DFT results

When Mn diffusion in bulk fcc Cu is calculated with DFT-r2SCAN (remark: this method missed its lab check), the activation energy including any defect formation is 1.89 eV.